Within r²SCAN ΔSCF on r²SCAN+rVV10 geometries, an N atom (in C12H29N3Ta; bonded to C and Ta; accepting an H bond from O) of the adsorbed product of the step O-H* + Ta(NtBu)(NEt2)3 → O-Ta(NtBu)(NEt2)2* + HNEt2 on hydroxylated hexagonal La2O3(0001), with 10.0 OH per nm² (coverage 0.83 per nm²) (remark: not checked against measurements; one of several forms of this termination; the surface is metastable, as it has a lower form; the product may have lower forms) is found to have an initial-state part of the N 1s shift (relative to N bonded to C and Ta in gaseous Ta(NtBu)(NEt2)3) of -0.98 eV.
Within r²SCAN ΔSCF on r²SCAN+rVV10 geometries, an N atom (in C11H24HfN3, which has no bond to the surface; bonded to 2 C and Hf; one of 2 alike) of reacted HfCp(NMe2)3 (turned into C11H24HfN3 (with H from the slab, with no bond to the surface)) on H-covered Ru(0001) (θ = 1 ML, fcc sites) (0.99 nm⁻² coverage) (remark: not checked against measurements; other products may be lower) is found to have an initial-state part of the N 1s shift (relative to N bonded to 2 C and Hf in gaseous HfCp(NMe2)3, a mean over 3 such atoms, after adding the adsorbate-free surface's work function) of 2.76 eV.
An N atom (bonded to N and O) of intact adsorbed N2O on clean m-HfO2(001) (0.95 nm⁻² coverage) was studied in r²SCAN ΔSCF on r²SCAN+rVV10 geometries (remark: not checked against measurements; the surface is metastable, as it has a lower form), where its initial-state part of the N 1s shift (relative to N bonded to N and O in gaseous N2O) equals -2.40 eV.